r2SCAN+rVV10 run on ordered In₃.₇₅Ga₀.₂₅Bi [P4/mmm] finished: shortest In–Ga bond length = 3.16 Å, nearest-neighbour In–In distance = 3.16 Å, shortest In–Bi bond length = 3.27 Å
r²SCAN run on ZnCoMn₂ [P4mm] finished: shortest Co–Zn bond length = 2.50 Å, shortest Mn–Co bond length = 2.51 Å, nearest-neighbour Mn–Mn distance = 2.61 Å
r²SCAN run on Zr₅Si₃B [P6₃/mcm] finished: shortest Zr–B bond length = 2.42 Å, shortest Zr–Si bond length = 2.79 Å, nearest-neighbour Zr–Zr distance = 2.81 Å
r²SCAN run on AmAl₃LaO₇ [P2₁] finished: shortest Al–O bond length = 1.74 Å, shortest La–O bond length = 2.44 Å, shortest Am–O bond length = 2.50 Å
r2SCAN+rVV10 run on SnLa₃S₆ [Cmc2₁] finished: shortest Sn–S bond length = 2.51 Å, shortest La–S bond length = 2.81 Å
r²SCAN run on Ti₁₂Bi₁₅YO₄₈ [P1] finished: shortest Ti–O bond length = 1.74 Å, shortest Bi–O bond length = 2.19 Å, shortest Y–O bond length = 2.30 Å
r²SCAN run on Ir₂NiFe [I4/mmm] finished: shortest Fe–Ir bond length = 2.60 Å, shortest Ni–Ir bond length = 2.60 Å
r²SCAN run on Rh₅Ta₄Mg [P4/mmm] finished: shortest Ta–Rh bond length = 2.69 Å, shortest Mg–Rh bond length = 2.73 Å
r²SCAN run on In₄ZnIr [I4/mcm] finished: shortest Ir–Zn bond length = 2.62 Å, shortest Ir–In bond length = 2.85 Å
r²SCAN run on RhPbTeO₆ [P3̄1c] finished: shortest Te–O bond length = 1.95 Å, shortest Rh–O bond length = 1.99 Å, shortest Pb–O bond length = 2.53 Å
r2SCAN+U run on UHgTl₂Br₆ [P1] finished: shortest U–Br bond length = 2.78 Å, shortest Tl–Br bond length = 3.27 Å, shortest Tl–Hg bond length = 3.53 Å
r2SCAN+rVV10 run on LaCaSe₂ [I4₁/amd] finished: shortest Ca–Se bond length = 2.92 Å, shortest La–Se bond length = 3.00 Å
r2SCAN+rVV10 run on Np₂CrRb₃S₆ [C2/m] finished: shortest Cr–S bond length = 2.54 Å, shortest Np–S bond length = 2.78 Å, shortest Rb–S bond length = 3.24 Å
r²SCAN run on Ga₂CuIr₄Cr [P4/mmm] finished: shortest Cr–Ir bond length = 2.59 Å, shortest Ir–Ga bond length = 2.59 Å, shortest Ir–Cu bond length = 2.60 Å
r²SCAN run on Li5BS4 [Pmmn] finished: shortest B–S bond length = 1.97 Å, shortest Li–S bond length = 2.41 Å
r²SCAN run on AgNi₆Cr [P4/mmm] finished: shortest Cr–Ni bond length = 2.48 Å, nearest-neighbour Ni–Ni distance = 2.48 Å, shortest Ni–Ag bond length = 2.54 Å